CsKBe2O3 in Fmm2 by DFT-r2SCAN → density ρ 3.46 g/cm^3, signed distance to the hull of all other phases (positive above) 35 meV atom⁻¹, cohesion energy 4.78 eV per atom